SevenNet-0+D3(BJ) (machine-learned potential) run on Pb2SnTiO6 [P4/mmm] (remark: without LO-TO splitting) finished: highest phonon wavenumber at q = 0 (without LO–TO splitting) = 742 cm^-1
HSE06+D3 run on C6H6Se4 [P21], at 2 GPa finished: a-axis length = 6.199 Å, b = 9.229 Å, length of lattice vector c = 7.165 Å, density = 3.242 g cm⁻³, mean nearest-neighbour distance = 1.333 Å, smallest first-neighbour distance of hydrogen = 1.083 Å
r²SCAN run on CoPt12Ni3 [P4/mmm] finished: magnetic moment per atom = 0.45 Bohr magnetons per atom
HISS run on NiFe [Pm-3m] finished: magnetic moment per atom = 2.06 Bohr magnetons per atom [lab value: Fe0.5Ni0.5 (alloy, Fm-3m): saturation moment per atom 1.56 μB (single crystal, 300 K, disordered, volume magnetization)]